Computed values

ThCo2Ge2 (P4/nmm) ((110)-layered antiferromagnetic order) was studied in DFT-PBEsol, where its volume equals 16.0 Å³/atom. Within DFT (r2SCAN), Al3NPSb (Cm) is found to have a lattice constant a of 12.57 Å, a lattice constant b of 3.700 Å, a lattice constant c of 5.268 Å, a density of 3.694 g/cm³, a mean distance to the nearest neighbour of 2.119 Å and a β of the conventional cell of 114.7 °.